Q: What does r2SCAN give for Zr5Sb4 [P63/mcm] (r2SCAN structure)?
A: The mean Fermi velocity v_F is 3.79 ×10⁵ m/s.

Q: What does DD-r²SCAN give for the point defect Hg_{Hf} in monoclinic hafnia [P21/c, monoclinic] (spin state with total moment 0 μB for defect charge +2 and 1 μB for defect charge +1)?
A: The generalized coordinate change ΔQ, charge states +2/+1 is 3.51 amu^½ Å and the largest atomic displacement between the +2 and +1 charge states is 0.20 Å.

Q: What does HSE06 give for Sn on Y's site in rhombohedral YOF [R-3m] (with the pure elements as reservoirs) (remark: a hybrid suits this metal reservoir poorly; not checked against measurements)?
A: The formation energy with the Fermi level at midgap is 6.93 eV, the favoured charge state with the Fermi energy at the middle of the band gap is 1 e, the defect formation energy of the +1 charge state for E_F at the valence band edge is 3.61 eV and the defect formation energy of the -1 charge state for E_F at the valence band edge is 10.96 eV.

Q: What does harmonic transition-state theory on rev-vdW-DF2 give for decomposition of adsorbed Ir(PF3)4 to adsorbed Ir(PF3)3 and adsorbed PF3 on Al/Ir-terminated IrAl(110) (remark: this method missed its lab check on barriers; the saddle is mainly another motion than the bond's breaking)?
A: The base-10 logarithm of the forward reaction rate constant in s⁻¹ at 200 °C is 11.2, the base-10 logarithm of the forward reaction rate constant in s⁻¹ at 300 °C is 11.4, the base-10 logarithm of the forward reaction rate constant in s⁻¹ at 400 °C is 11.5 and the base-10 logarithm of the per-site reverse rate constant in s⁻¹ at 300 °C and unit coverages is -8.6.